We ran r2SCAN meta-GGA on MgLu3O (space group Pmmm) (on the lattice of MgSc3O) and found that its average distance from each atom to its closest neighbor is 2.428 Å and its mean bond length between the Lu site and its 2 nearest neighbours is 2.270 Å.

When Hg3CdS4 (space group P-43m, no. 215) (in the Hg3ZnS4 lattice) is calculated with r2SCAN meta-GGA, the average distance from each atom to its closest neighbor is 2.498 Å and the mean bond length between the Cd site and its 4 nearest neighbours is 2.490 Å.

When MgPb2Sn2S5 (space group Imm2) (on the lattice of MgPb2Sn2Se5) is calculated with r2SCAN meta-GGA, the average distance from each atom to its closest neighbor is 2.821 Å and the mean bond length between the S site and its 6 nearest neighbours is 3.012 Å.

When Ga2AlP2As (space group Cm, no. 8) (+1.6% axial strain along [100] at fixed cross-section) is calculated with r2SCAN meta-GGA, the average distance from each atom to its closest neighbor is 2.391 Å, the d_min(Al–first shell) is 2.369 Å and the longest Al bond length in the first coordination shell is 2.437 Å.

We ran r2SCAN meta-GGA on W3VC2N2 (space group R-3m, no. 166) (in the Ti3VC2N2 lattice) and found that its average distance from each atom to its closest neighbor is 2.103 Å and its mean bond length between the W site and its 6 nearest neighbours is 2.146 Å.

We ran r2SCAN meta-GGA on RbAgC2 (space group P4/mmm) (on the lattice of KAgC2) and found that its average distance from each atom to its closest neighbor is 1.894 Å and its mean bond length between the Rb site and its 8 nearest neighbours is 3.070 Å.

We ran HSE06 hybrid DFT on Pb3GeS4 (space group R-3m) (on the lattice of Pb3SnS4) and found that its average distance from each atom to its closest neighbor is 2.945 Å and its mean bond length between the Ge site and its 6 nearest neighbours is 2.836 Å.

When VNi (space group P2_1/m, no. 11) (+1.6% axial strain along [010] at fixed cross-section) is calculated with r2SCAN meta-GGA, the average distance from each atom to its closest neighbor is 2.465 Å, the d_min(V–first shell) is 2.465 Å and the longest V bond length in the first coordination shell is 2.769 Å.